Calculated properties

crystal, case, method, remark, result
amorphous HfO2 with 6.7 OH per 100 Å² of surface, "reaction [C2H3O2]* + HfCl4 → Cl* + [C2H3O2]HfCl3* at a full inhibitor layer of acetic acid (bound by AcOH + OH* → C2H3O2* + H2O; 6.7 per nm²), less one molecule per cell,, 1.19 nm² surface unit cell", rev-vdW-DF2//r2SCAN+rVV10, not checked against measurements; in the adsorbed product the ligand only bridges to the surface; one patch of a glass that a learned potential made, ΔE_rxn (separated reactants → adsorbed products) -1.16 eV
bare W(110), "SiH2I2 adsorbed on a full inhibitor layer of aniline (bound by aniline → C6H6N* + ½ H2; 2.0 per nm²), 1.48 nm² cell", transition-state theory on rev-vdW-DF2//r2SCAN+rVV10, not checked against measurements; with estimated vibrations, Arrhenius activation energy of molecular desorption at 400 °C 2.83 eV; log10 of the molecular desorption rate constant in s⁻¹ at 250 °C -10.0; log10 of the molecular desorption rate constant in s⁻¹ at 400 °C -3.9; log10 of the molecular desorption rate constant in s⁻¹ at 550 °C 0.0
the aqueous cleavage of the Al-N bond of [Al(OH)3-NH2]⁻ (a cluster model of AlN in an alkali) by HF2⁻, "3 further explicit waters, etchant at 1 mol/L, a path on which the metal first binds the new group", ωB97M-V/C-PCM//B3LYP-D4, this method missed its lab check; continuum solvation is poor at so high a charge; includes the metal's uptake of water; the metal may hold too few waters, "G_rel of the reactant complex (RC) at 25 °C, with the infinitely separated reactants set to zero -26.6 kJ/mol; G_rel of the 1st TS (forming Al–F bond, 25 °C, zero at separated reactants) -11.6 kJ/mol; G(intermediate) − G(separated reactants) at 25 °C (bond intact, new non-aqua ligand on the metal) -65.3 kJ/mol; relative free energy of TS2 at 25 °C (Al-N cleavage, separated reactants taken as zero) -62.6 kJ/mol; G(product complex) − G(separated reactants) at 25 °C -78.1 kJ/mol"
reaction Co(PF3)3(g) → Co(PF3)2(g) + PF3(g), -, B2GP-PLYP-D3(BJ)//ωB97X-D3(BJ), not checked against measurements; the double hybrid and the other functionals disagree; spin-contaminated; an electronic state is unsure, "bond strength (BDE, 0 K) 2.83 eV"